Calculated properties

Q: What does B3LYP-D4/C-PCM give for the second transition state in the aqueous cleavage of the Si-Sb bond of SiH2(OH)-SbH2 (a cluster model of antimony-doped silicon) by NH2O⁻ (3 further explicit waters, etchant at 1 mol/L, associative path; at this point: Si-Sb breaks)?
A: The Si-Sb distance (bond to the leaving group) is 3.218 Å and the magnitude of the imaginary frequency is 41 cm-1.

Q: What does r2SCAN give for a Ga atom (bonded to 4 O; 2.07 Å from the defect) at an O vacancy (charge +2; the missing O was bonded to 2 Ga and 2 Zn; nearest metals Ga at 2.1 Å, Zn at 2.2 Å, Zn at 2.4 Å, Ga at 2.4 Å and Zn at 3.2 Å) in amorphous phase of In-Ga-Zn-O with 2:1:3 cation stoichiometry (remark: not checked against measurements; a learned potential made the glass; without the cell's charged background, about 0.2 eV higher per unit of positive charge; with the core hole its sign may differ)?
A: The initial-state Ga 1s binding-energy shift (relative to its element's mean in the defect-free film) is 0.44 eV and the initial-state Ga 1s binding-energy shift (relative to the same atom without the defect) is 0.57 eV.

Task: estimate the r²SCAN ΔSCF on r²SCAN+rVV10 geometries result for a C atom (in a molecule with no bond to the surface; bonded to 3 C and Ru; one of 2 alike) of intact adsorbed Ru(EtCp)2 on a-Si3N4 with 4.3 NH2/nm² and 4.3 NH/nm² (adsorbate coverage of 0.86 per nm²) (remark: its lab check passed, but had no case like this; one small patch, and a learned potential made the glass; the surface is metastable, as it has a lower form).
Answer: core-level C 1s binding energy (from the vacuum level of the adsorbate-free surface, calibrated to one measured line) 288.99 eV

Q: What does HSE06 on r²SCAN geometries give for an O atom (bonded to 2 In and 1 Ga at 1.88 to 2.06 Å) in amorphous In-Ga mixed oxide with a molar In-to-Ga ratio of 1:2 (quenched sample no. 3, free of defects) (remark: such values missed their lab check; a learned potential made the glass)?
A: The quadrupole coupling C_Q of ¹⁷O is 5.70 MHz.

Q: What does HSE06 give for N vacancy close to the GaN(0001)/HfO2 interface (1.5 Å into the GaN from interface 1, the Ga face, (0001), of GaN against HfO2, total charge +2, reaction: H in the N vacancy → the vacancy + H on a nearby anion) (remark: one path at one site in one model; an end point may not be fully relaxed; the path dips below its start; the reactants have a lower arrangement; not checked against measurements)?
A: The forward barrier is 1.92 eV.

Task: estimate the rev-vdW-DF2 result for a single Na adatom on Si(111), with one Cl on each top Si atom (remark: the same calculation in r2SCAN+rVV10 missed its lab check on metal adatoms).
Answer: adsorption energy from the free atom (negative if bound) -1.847 eV

Q: What does r2SCAN give for interstitial B in alpha-quartz SiO2 (P3221) (net spin 0 μB at charge -1 and 1 μB at charge -2, in a metastable form at charge -2) (remark: from an extrapolated curve; such barriers missed their lab check, and real ones can be far lower)?
A: The Marcus capture barrier (electron capture at charge -1) is 0.30 eV.

Q: What does PBEsol on HSE06 geometries give for a substitutional Mn impurity in germanium (Ge) (at the measured lattice, charge -2, spin 5/2, about Td symmetry, nucleus: Mn with 4 Ge at 2.45 to 2.46 Å, part of the defect and with the most spin) (remark: transition-metal guests' couplings missed their lab check; the orbital term is left out, and may be large)?
A: The isotropic ⁵⁵Mn hyperfine coupling a is -29.8 MHz and the axial ⁵⁵Mn hyperfine coupling b (A∥ = a + 2b) is 0.00 MHz.

Task: estimate the PBEsol on HSE06 geometries result for a pair made of a C atom occupying an O lattice site and a Zr atom occupying an Al lattice site in sapphire (alumina) (charge 0, spin 1/2, about C1 symmetry, nucleus: Al with 5 O at 1.83 to 2.07 Å and 1 C at 1.94 Å, 1.94 Å from the atom with the most spin).
Answer: quadrupole coupling eQVzz/h of ²⁷Al -11.2 MHz and net spin on the atom (in its Voronoi cell) 0.009 electrons

Q: What does HISS give for an O vacancy in the near-interface region of SiO2 on polar-face 4H-SiC (5.2 Å into the amorphous SiO2 from interface 1, the Si face, (0001), of 4H-SiC against SiO2, total charge 0, reaction: Si-Si + a free H atom → Si• + H-Si, or a bridge of H) (remark: one path at one site in one model; the climb out of an intermediate well exceeds this barrier; more than one step, with one saddle converged; not checked against measurements)?
A: The forward barrier is 0.07 eV.

Q: What does a mean-field microkinetic model on rev-vdW-DF2 (worse than guessing on published processes) give for thermally activated (plasma-free) ALD of Ti5Si3 on Ti5Si3(0001) exposing both Si and Ti, half-cycles in the order Ti(CH3)Cl3, Si2H6 (doses: 10 Pa for 2 s then 100 Pa for 10 s, with 5 s purges) (remark: this model missed its lab check; growth from the precursor alone may be false; the model has no sink for the precursor's carbon, so any that stays limits growth; saturation is unsure, as dense layers rebuild the surface; no growth of Ti5Si3, with solid SiC favoured; that may be false, as this functional puts deposition too far uphill)?
A: The net Si growth per cycle (200 °C) is 0.00 atoms/nm², the net Ti growth per cycle (200 °C) is 0.00 atoms/nm², the net Si growth per cycle (300 °C) is 0.00 atoms/nm², the net Ti growth per cycle (300 °C) is 0.00 atoms/nm², the net Si growth per cycle (400 °C) is 0.00 atoms/nm² and the net Ti growth per cycle (400 °C) is 0.00 atoms/nm².

Q: What does harmonic transition-state theory on r²SCAN+rVV10//rev-vdW-DF2 give for the elementary step SiI2* → SiI* + I* at the Co/Si-terminated (110) surface of CoSi2 (remark: the same calculation in rev-vdW-DF2 missed its lab check on barriers; an adsorbate has partly split)?
A: The log10 of the forward rate constant in s⁻¹ (200 °C) is 10.7, the log10 of the forward rate constant in s⁻¹ (300 °C) is 11.0 and the log10 of the forward rate constant in s⁻¹ (400 °C) is 11.2.